{"compound": "A15 Zr3Au", "system": "r²SCAN geometry", "method": "LAK", "mean Fermi velocity v_F [×10⁵ m/s]": 3.87}
{"compound": "Si(100)-(2×1) with Cl-Si-Si-Cl surface dimers (one Cl per dimer atom)", "system": "Ge2H6 adsorbed, 10 Pa gas pressure, 1.18 nm² cell", "method": "transition-state theory on ωB97M-V//r2SCAN+rVV10", "remark": "not checked against measurements", "log10 of the fractional coverage of physisorbed or chemisorbed intact molecules in equilibrium with the gas at 250 °C, not counting reactions": -9.3}
{"compound": "gas-phase reaction Ta(NMe2)5 → Ta(NMe2)4 + NMe2", "method": "a collision-limit estimate on ωB97M-V//PBE0-D3(BJ)", "remark": "not checked against measurements", "log₁₀ of the upper-bound high-pressure-limit rate coefficient in s⁻¹ at 200 °C": -9.1, "log₁₀ of the upper-bound high-pressure-limit rate coefficient in s⁻¹ at 300 °C": -4.0, "log₁₀ of the upper-bound high-pressure-limit rate coefficient in s⁻¹ at 400 °C": -0.3}
{"compound": "amorphous TiO2 surface with an OH density of 4.1 nm⁻²", "system": "tetrakis(dimethylamido)hafnium adsorbed on a full inhibitor layer of (dimethylamino)trimethylsilane (bound by SiMe3(NMe2) + H* → SiC3H9* + C2H7N; 3.4 per nm²), supercell area of 1.46 nm²", "method": "r2SCAN+rVV10", "remark": "not checked against measurements; one patch of a glass that a learned potential made", "ΔE_ads for the molecularly adsorbed state (negative = stable) [eV]": -0.64}
{"compound": "amorphous indium gallium zinc oxide with an atomic ratio of In:Ga:Zn = 2:2:1", "system": "O atom (bonded to 2 Ga and 1 Zn; 3.49 Å from the defect) at interstitial H (charge -1; as a hydroxyl; nearest metals Ga at 2.4 Å, Zn at 2.6 Å, Zn at 2.6 Å, In at 2.8 Å and Ga at 2.9 Å)", "method": "LAK on r2SCAN geometries", "remark": "such values missed their lab check; a learned potential made the glass; it may ionize in a larger cell; metals trap two of the electrons, and in HSE06 such forms are almost never as stable as charge +1", "electric quadrupole coupling constant C_Q of the O-17 nucleus [MHz]": -4.03}
{"compound": "(111) generalized stacking fault at the midpoint of the 1/6[11-2] shear in an fcc Al0.833Mg0.167 random solid solution", "system": "before any segregation", "method": "r2SCAN meta-GGA", "remark": "not checked against measurements", "γ_GSF [mJ/m²]": 158}
{"compound": "clean W(110) surface", "system": "tetrakis(dimethylamido)zirconium adsorbed on a full inhibitor layer of butanethiol (bound by BuSH → C4H9* + S* + ½ H2; 2.7 per nm²), less one molecule per cell,, supercell area of 1.48 nm²", "method": "optB88-vdW//r2SCAN+rVV10", "remark": "not checked against measurements; its electronic state is in doubt", "ΔE_ads for the molecularly adsorbed state (negative = stable) [eV]": -1.26}
{"compound": "substitutional O on the N site at the 180° domain wall lying in the (21-30) plane of wurtzite AlN", "system": "defect of charge +1, one per 82 Å² of domain wall, +2% biaxial strain at right angles to the polar axis, IDB* advancing by moving its pre-existing kinks (one every 2½ cells)", "method": "HSE06 on r2SCAN+rVV10 geometries", "remark": "not checked against measurements", "clean-wall barrier for an equal wall area [eV]": 0.824}